Crystal	Symmetry	Theory	Reflectance (450 nm) [%]	Reflectance (550 nm) [%]	Reflectance (633 nm) [%]	Reflectance (650 nm) [%]
Ru4Al3Si	R-3m, rhombohedral	r2SCAN meta-GGA	37	24	28	38
YScZn3	C2/m	r2SCAN meta-GGA	54	60	63	63